Calculated properties

| Crystal | System | Method | Remark | Initial-state Al 2p core-level shift ΔE_B with respect to the perfect crystal for the atom at 2.4 Å from the defect centre [eV] | Initial-state Al 2p core-level shift ΔE_B with respect to the perfect crystal for the atom at 2.5 Å from the defect centre [eV] | Initial-state Al 2p core-level shift ΔE_B with respect to the perfect crystal for the atom at 3.1 Å from the defect centre [eV] | Initial-state chemical shift of the Al 2p binding energy with respect to the defect-free host, averaged over 2 atoms located 3.2 Å from the center of the defect [eV] | Initial-state Al 2p core-level shift ΔE_B with respect to the perfect crystal for the atom at 4.0 Å from the defect centre [eV] | Initial-state Al 2p core-level shift ΔE_B with respect to the perfect crystal for the atom at 4.2 Å from the defect centre [eV] |
|---|---|---|---|---|---|---|---|---|---|
| w-AlN | complex formed by hafnium replacing aluminum and hafnium replacing aluminum, q = -2 | r2SCAN | such values missed their lab check, which had only other elements | -1.38 | -1.05 | -1.41 | -0.92 | -0.86 | -1.18 |